Formula; Symmetry; Case; Method; Result; lab value
GeSi8As7; P2/m, no. 10; temperature: 300; Boltzmann equation in r2SCAN; "average lattice thermal conductivity at 300 K from the Boltzmann transport equation with r2SCAN 23.76 W m-1 K-1; lattice thermal conductivity along the least conductive direction at 300 K (r2SCAN) 2.68 W m-1 K-1; κph anisotropy (most conductive over least conductive direction) at T = 300 K in r2SCAN 18.4; mean phonon Γ/ω (r2SCAN, 300 K) 0.4 %; off-diagonal share of the lattice thermal conductivity at 300 K from r2SCAN Boltzmann transport 0.47 %"; -
CuHgZnGaTe4; I-4; temperature: 300; Boltzmann equation in r2SCAN; "average lattice thermal conductivity at 300 K from the Boltzmann transport equation with r2SCAN 2.62 W m-1 K-1; minimum principal component of κph(300 K) from the BTE at the r²SCAN level 2.33 W m-1 K-1; max-to-min anisotropy ratio of the phonon thermal conductivity at 300 K from r²SCAN BTE calculations 1.19; mean phonon Γ/ω at 300 K (r2SCAN BTE) 2.09 %; off-diagonal share of the lattice thermal conductivity at 300 K from r2SCAN Boltzmann transport 2.85 %"; -
ScAlTeO6; P312; temperature: 300; Boltzmann equation in r2SCAN; "average lattice thermal conductivity at 300 K from the Boltzmann transport equation with r2SCAN 14.52 W m-1 K-1; minimum principal component of κph(300 K) from the BTE at the r²SCAN level 11.59 W m-1 K-1; max-to-min anisotropy ratio of the phonon thermal conductivity at 300 K from r²SCAN BTE calculations 1.38; mean phonon Γ/ω at 300 K (r2SCAN BTE) 0.80 %; off-diagonal share of the lattice thermal conductivity at 300 K from r2SCAN Boltzmann transport 1.00 %"; -
PKU-5 (Al4B6O15); -; temperature: 300; Boltzmann equation in r2SCAN; "average lattice thermal conductivity at 300 K from the Boltzmann transport equation with r2SCAN 14.73 W m-1 K-1; minimum principal component of κph(300 K) from the BTE at the r²SCAN level 10.44 W m-1 K-1; max-to-min anisotropy ratio of the phonon thermal conductivity at 300 K from r²SCAN BTE calculations 2.24; mean phonon Γ/ω at 300 K (r2SCAN BTE) 0.81 %; off-diagonal share of the lattice thermal conductivity at 300 K from r2SCAN Boltzmann transport 3.08 %"; -
Sc2O3; R-3c; temperature: 300; Boltzmann equation in r2SCAN; "average lattice thermal conductivity at 300 K from the Boltzmann transport equation with r2SCAN 15.77 W m-1 K-1; lattice thermal conductivity along the least conductive direction at 300 K (r2SCAN) 15.7 W m-1 K-1; max-to-min anisotropy ratio of the phonon thermal conductivity at 300 K from r²SCAN BTE calculations 1.01; mean phonon Γ/ω at 300 K (r2SCAN BTE) 1.40 %; off-diagonal share of the lattice thermal conductivity at 300 K from r2SCAN Boltzmann transport 3.00 %"; Sc2O3 (bixbyite, Ia-3): thermal conductivity = 17 W/(m K) (298 K)
wurtzite beryllium telluride; -; temperature: 300; Boltzmann equation in r2SCAN; "average lattice thermal conductivity at 300 K from the Boltzmann transport equation with r2SCAN 60.36 W m-1 K-1; minimum principal component of κph(300 K) from the BTE at the r²SCAN level 58.14 W m-1 K-1; max-to-min anisotropy ratio of the phonon thermal conductivity at 300 K from r²SCAN BTE calculations 1.06; mean phonon Γ/ω at 300 K (r2SCAN BTE) 0.25 %; off-diagonal share of the lattice thermal conductivity at 300 K from r2SCAN Boltzmann transport 0.05 %"; -
Ga3InAu4O8; P63/mmc, no. 194; temperature: 300, grain: 50; Boltzmann equation in r2SCAN; "average lattice thermal conductivity at 300 K from the Boltzmann transport equation with r2SCAN 12.18 W m-1 K-1; minimum principal component of κph(300 K) from the BTE at the r²SCAN level 10.64 W m-1 K-1; max-to-min anisotropy ratio of the phonon thermal conductivity at 300 K from r²SCAN BTE calculations 1.44; mean phonon Γ/ω at 300 K (r2SCAN BTE) 1.69 %; direction-averaged κL (r2SCAN, 300 K, 50 nm grains) 5.3 W m-1 K-1"; -
In13Cs3As10; R3m, no. 160; temperature: 300; Boltzmann equation in r2SCAN+rVV10; "average lattice thermal conductivity at 300 K from the Boltzmann transport equation with r2SCAN 1.79 W m-1 K-1; minimum principal component of κph(300 K) from the BTE at the r²SCAN level 1.73 W m-1 K-1; max-to-min anisotropy ratio of the phonon thermal conductivity at 300 K from r²SCAN BTE calculations 1.12; mean phonon Γ/ω at 300 K (r2SCAN BTE) 1.28 %; off-diagonal share of the lattice thermal conductivity at 300 K from r2SCAN Boltzmann transport 8.45 %"; -
BaSr3In8Ge15; R3; temperature: 300; Boltzmann equation in r2SCAN; "average lattice thermal conductivity at 300 K from the Boltzmann transport equation with r2SCAN 0.27 W m-1 K-1; minimum principal component of κph(300 K) from the BTE at the r²SCAN level 0.26 W m-1 K-1; max-to-min anisotropy ratio of the phonon thermal conductivity at 300 K from r²SCAN BTE calculations 1.16; mean phonon Γ/ω at 300 K (r2SCAN BTE) 5.93 %; off-diagonal share of the lattice thermal conductivity at 300 K from r2SCAN Boltzmann transport 72.59 %"; -
In2AgLa3Se8; I-42d, no. 122; temperature: 300; Boltzmann equation in r2SCAN; "average lattice thermal conductivity at 300 K from the Boltzmann transport equation with r2SCAN 0.42 W m-1 K-1; minimum principal component of κph(300 K) from the BTE at the r²SCAN level 0.41 W m-1 K-1; max-to-min anisotropy ratio of the phonon thermal conductivity at 300 K from r²SCAN BTE calculations 1.11; mean phonon Γ/ω (r2SCAN, 300 K) 5.5 %; relative coherence contribution to the lattice thermal conductivity at 300 K (r2SCAN) 59 %"; -
phenakite (beryllium silicate); -; temperature: 300; Boltzmann equation in r2SCAN; "average lattice thermal conductivity at 300 K from the Boltzmann transport equation with r2SCAN 60.90 W m-1 K-1; minimum principal component of κph(300 K) from the BTE at the r²SCAN level 50.93 W m-1 K-1; max-to-min anisotropy ratio of the phonon thermal conductivity at 300 K from r²SCAN BTE calculations 1.59; mean phonon Γ/ω at 300 K (r2SCAN BTE) 0.31 %; off-diagonal share of the lattice thermal conductivity at 300 K from r2SCAN Boltzmann transport 1.44 %"; -
Re2WTe4; P-1, no. 2; temperature: 300; Boltzmann equation in r2SCAN+rVV10; "average lattice thermal conductivity at 300 K from the Boltzmann transport equation with r2SCAN 6.43 W m-1 K-1; minimum principal component of κph(300 K) from the BTE at the r²SCAN level 6.15 W m-1 K-1; max-to-min anisotropy ratio of the phonon thermal conductivity at 300 K from r²SCAN BTE calculations 1.10; mean phonon Γ/ω at 300 K (r2SCAN BTE) 0.53 %; off-diagonal share of the lattice thermal conductivity at 300 K from r2SCAN Boltzmann transport 0.83 %"; -
In2SbP; I-42d, no. 122; temperature: 300; Boltzmann equation in r2SCAN; "average lattice thermal conductivity at 300 K from the Boltzmann transport equation with r2SCAN 13.86 W m-1 K-1; minimum principal component of κph(300 K) from the BTE at the r²SCAN level 13.41 W m-1 K-1; max-to-min anisotropy ratio of the phonon thermal conductivity at 300 K from r²SCAN BTE calculations 1.05; mean phonon Γ/ω (r2SCAN, 300 K) 0.6 %; off-diagonal share of the lattice thermal conductivity at 300 K from r2SCAN Boltzmann transport 0.78 %"; -
AlSiCN; P3m1, no. 156; temperature: 300; Boltzmann equation in r2SCAN; "average lattice thermal conductivity at 300 K from the Boltzmann transport equation with r2SCAN 295.18 W m-1 K-1; lattice thermal conductivity along the least conductive direction at 300 K (r2SCAN) 233.6 W m-1 K-1; max-to-min anisotropy ratio of the phonon thermal conductivity at 300 K from r²SCAN BTE calculations 1.40; mean phonon Γ/ω at 300 K (r2SCAN BTE) 0.18 %; off-diagonal share of the lattice thermal conductivity at 300 K from r2SCAN Boltzmann transport 0.03 %"; -
GaAl4N5; R3m; temperature: 300, grain: 20; Boltzmann equation in r2SCAN; "average lattice thermal conductivity at 300 K from the Boltzmann transport equation with r2SCAN 131.58 W m-1 K-1; minimum principal component of κph(300 K) from the BTE at the r²SCAN level 58.63 W m-1 K-1; max-to-min anisotropy ratio of the phonon thermal conductivity at 300 K from r²SCAN BTE calculations 2.87; mean phonon Γ/ω at 300 K (r2SCAN BTE) 0.20 %; direction-averaged κL (r2SCAN, 300 K, 20 nm grains) 22.8 W m-1 K-1"; -
K2TaSbO6; Fm-3m; temperature: 300; Boltzmann equation in r2SCAN; "average lattice thermal conductivity at 300 K from the Boltzmann transport equation with r2SCAN 18.95 W m-1 K-1; lattice thermal conductivity along the least conductive direction at 300 K (r2SCAN) 18.9 W m-1 K-1; max-to-min anisotropy ratio of the phonon thermal conductivity at 300 K from r²SCAN BTE calculations 1.00; mean phonon Γ/ω at 300 K (r2SCAN BTE) 0.94 %; off-diagonal share of the lattice thermal conductivity at 300 K from r2SCAN Boltzmann transport 2.53 %"; -
CdZnSb2; Pca21; temperature: 300; Boltzmann equation in r2SCAN+rVV10; "average lattice thermal conductivity at 300 K from the Boltzmann transport equation with r2SCAN 0.58 W m-1 K-1; minimum principal component of κph(300 K) from the BTE at the r²SCAN level 0.47 W m-1 K-1; max-to-min anisotropy ratio of the phonon thermal conductivity at 300 K from r²SCAN BTE calculations 1.40; mean phonon Γ/ω at 300 K (r2SCAN BTE) 7.03 %; off-diagonal share of the lattice thermal conductivity at 300 K from r2SCAN Boltzmann transport 28.46 %"; -
AlNaTe3; Pnma, no. 62; temperature: 300; Boltzmann equation in r2SCAN+rVV10; "average lattice thermal conductivity at 300 K from the Boltzmann transport equation with r2SCAN 1.17 W m-1 K-1; minimum principal component of κph(300 K) from the BTE at the r²SCAN level 0.70 W m-1 K-1; max-to-min anisotropy ratio of the phonon thermal conductivity at 300 K from r²SCAN BTE calculations 2.27; mean phonon Γ/ω at 300 K (r2SCAN BTE) 3.46 %; off-diagonal share of the lattice thermal conductivity at 300 K from r2SCAN Boltzmann transport 8.48 %"; -
HfPtO4; Imma, no. 74; temperature: 300; Boltzmann equation in r2SCAN; "average lattice thermal conductivity at 300 K from the Boltzmann transport equation with r2SCAN 22.40 W m-1 K-1; minimum principal component of κph(300 K) from the BTE at the r²SCAN level 15.20 W m-1 K-1; max-to-min anisotropy ratio of the phonon thermal conductivity at 300 K from r²SCAN BTE calculations 2.28; mean phonon Γ/ω at 300 K (r2SCAN BTE) 0.90 %; off-diagonal share of the lattice thermal conductivity at 300 K from r2SCAN Boltzmann transport 1.18 %"; -
Te7S; P3221, no. 154; temperature: 300; Boltzmann equation in r2SCAN+rVV10; "average lattice thermal conductivity at 300 K from the Boltzmann transport equation with r2SCAN 0.87 W m-1 K-1; mean phonon Γ/ω at 300 K (r2SCAN BTE) 3.10 %; off-diagonal share of the lattice thermal conductivity at 300 K from r2SCAN Boltzmann transport 17.14 %"; -
Al3BO6; Pnma; temperature: 300, grain: 20; Boltzmann equation in r2SCAN; "average lattice thermal conductivity at 300 K from the Boltzmann transport equation with r2SCAN 15.03 W m-1 K-1; minimum principal component of κph(300 K) from the BTE at the r²SCAN level 12.79 W m-1 K-1; max-to-min anisotropy ratio of the phonon thermal conductivity at 300 K from r²SCAN BTE calculations 1.41; mean phonon Γ/ω at 300 K (r2SCAN BTE) 0.90 %; off-diagonal share of the lattice thermal conductivity at 300 K from r2SCAN Boltzmann transport 5.87 %; direction-averaged κL (r2SCAN, 300 K, 20 nm grains) 6.1 W m-1 K-1"; -
SnAs2; Pbam; temperature: 300; Boltzmann equation in r2SCAN+rVV10; "average lattice thermal conductivity at 300 K from the Boltzmann transport equation with r2SCAN 6.83 W m-1 K-1; minimum principal component of κph(300 K) from the BTE at the r²SCAN level 1.21 W m-1 K-1; max-to-min anisotropy ratio of the phonon thermal conductivity at 300 K from r²SCAN BTE calculations 13.78; mean phonon Γ/ω at 300 K (r2SCAN BTE) 0.56 %; off-diagonal share of the lattice thermal conductivity at 300 K from r2SCAN Boltzmann transport 1.08 %"; -
PdKCsC2; C2/m, no. 12; temperature: 300; Boltzmann equation in r2SCAN; "average lattice thermal conductivity at 300 K from the Boltzmann transport equation with r2SCAN 3.90 W m-1 K-1; minimum principal component of κph(300 K) from the BTE at the r²SCAN level 0.92 W m-1 K-1; max-to-min anisotropy ratio of the phonon thermal conductivity at 300 K from r²SCAN BTE calculations 10.66; mean phonon Γ/ω (r2SCAN, 300 K) 4.1 %; relative coherence contribution to the lattice thermal conductivity at 300 K (r2SCAN) 8.00 %"; -
ZnSnN2; Pmc21; temperature: 300, grain: 20; Boltzmann equation in r2SCAN; "average lattice thermal conductivity at 300 K from the Boltzmann transport equation with r2SCAN 53.64 W m-1 K-1; minimum principal component of κph(300 K) from the BTE at the r²SCAN level 47.32 W m-1 K-1; max-to-min anisotropy ratio of the phonon thermal conductivity at 300 K from r²SCAN BTE calculations 1.31; mean phonon Γ/ω at 300 K (r2SCAN BTE) 0.40 %; off-diagonal share of the lattice thermal conductivity at 300 K from r2SCAN Boltzmann transport 0.00 %; direction-averaged κL (r2SCAN, 300 K, 20 nm grains) 9 W m-1 K-1"; -
Au2SbAsTe2; Cc, no. 9; temperature: 300; Boltzmann equation in r2SCAN+rVV10; "average lattice thermal conductivity at 300 K from the Boltzmann transport equation with r2SCAN 2.69 W m-1 K-1; minimum principal component of κph(300 K) from the BTE at the r²SCAN level 1.49 W m-1 K-1; max-to-min anisotropy ratio of the phonon thermal conductivity at 300 K from r²SCAN BTE calculations 2.40; mean phonon Γ/ω at 300 K (r2SCAN BTE) 1.08 %; off-diagonal share of the lattice thermal conductivity at 300 K from r2SCAN Boltzmann transport 2.04 %"; -
InBr3 (indium(III) bromide); R-3m, no. 166; temperature: 300; Boltzmann equation in r2SCAN; "average lattice thermal conductivity at 300 K from the Boltzmann transport equation with r2SCAN 0.72 W m-1 K-1; minimum principal component of κph(300 K) from the BTE at the r²SCAN level 0.44 W m-1 K-1; max-to-min anisotropy ratio of the phonon thermal conductivity at 300 K from r²SCAN BTE calculations 1.97; mean phonon Γ/ω (r2SCAN, 300 K) 3.4 %; relative coherence contribution to the lattice thermal conductivity at 300 K (r2SCAN) 26 %"; -
Na2AgBi; Cmcm; temperature: 300; Boltzmann equation in r2SCAN+rVV10; "average lattice thermal conductivity at 300 K from the Boltzmann transport equation with r2SCAN 1.18 W m-1 K-1; minimum principal component of κph(300 K) from the BTE at the r²SCAN level 0.97 W m-1 K-1; max-to-min anisotropy ratio of the phonon thermal conductivity at 300 K from r²SCAN BTE calculations 1.60; mean phonon Γ/ω at 300 K (r2SCAN BTE) 4.43 %; off-diagonal share of the lattice thermal conductivity at 300 K from r2SCAN Boltzmann transport 7.41 %"; -
Mo2ZrN4; Cc, no. 9; temperature: 300; Boltzmann equation in r2SCAN; "average lattice thermal conductivity at 300 K from the Boltzmann transport equation with r2SCAN 20.32 W m-1 K-1; minimum principal component of κph(300 K) from the BTE at the r²SCAN level 15.43 W m-1 K-1; max-to-min anisotropy ratio of the phonon thermal conductivity at 300 K from r²SCAN BTE calculations 1.63; mean phonon Γ/ω at 300 K (r2SCAN BTE) 0.38 %; off-diagonal share of the lattice thermal conductivity at 300 K from r2SCAN Boltzmann transport 0.80 %"; -
Cd3K2Te4; Pnma, no. 62; temperature: 300; Boltzmann equation in r2SCAN+rVV10; "average lattice thermal conductivity at 300 K from the Boltzmann transport equation with r2SCAN 0.53 W m-1 K-1; minimum principal component of κph(300 K) from the BTE at the r²SCAN level 0.40 W m-1 K-1; max-to-min anisotropy ratio of the phonon thermal conductivity at 300 K from r²SCAN BTE calculations 1.60; mean relative phonon linewidth at 300 K (dispersion-corrected r2SCAN) 4.9 %; coherence fraction κC/(κP + κC) at 300 K in vdW-corrected r2SCAN 28 %"; -
AgAsS2; R-3; temperature: 300; Boltzmann equation in r2SCAN+rVV10; "average lattice thermal conductivity at 300 K from the Boltzmann transport equation with r2SCAN 0.64 W m-1 K-1; minimum principal component of κph(300 K) from the BTE at the r²SCAN level 0.58 W m-1 K-1; max-to-min anisotropy ratio of the phonon thermal conductivity at 300 K from r²SCAN BTE calculations 1.15; mean relative phonon linewidth at 300 K (dispersion-corrected r2SCAN) 4.9 %; coherence fraction κC/(κP + κC) at 300 K in vdW-corrected r2SCAN 25 %"; -
MgTeO4; Cmmm, no. 65; temperature: 300, grain: 20; Boltzmann equation in r2SCAN; "average lattice thermal conductivity at 300 K from the Boltzmann transport equation with r2SCAN 30.29 W m-1 K-1; minimum principal component of κph(300 K) from the BTE at the r²SCAN level 11.01 W m-1 K-1; max-to-min anisotropy ratio of the phonon thermal conductivity at 300 K from r²SCAN BTE calculations 4.54; mean phonon Γ/ω at 300 K (r2SCAN BTE) 1.00 %; off-diagonal share of the lattice thermal conductivity at 300 K from r2SCAN Boltzmann transport 1.00 %; direction-averaged κL (r2SCAN, 300 K, 20 nm grains) 9.2 W m-1 K-1"; -
ZnMg3O4; Pm-3m, no. 221; temperature: 300, grain: 20; Boltzmann equation in r2SCAN; "average lattice thermal conductivity at 300 K from the Boltzmann transport equation with r2SCAN 23.26 W m-1 K-1; minimum principal component of κph(300 K) from the BTE at the r²SCAN level 23.26 W m-1 K-1; max-to-min anisotropy ratio of the phonon thermal conductivity at 300 K from r²SCAN BTE calculations 1.00; mean phonon Γ/ω at 300 K (r2SCAN BTE) 1.52 %; off-diagonal share of the lattice thermal conductivity at 300 K from r2SCAN Boltzmann transport 2.69 %; direction-averaged κL (r2SCAN, 300 K, 20 nm grains) 7.2 W m-1 K-1"; -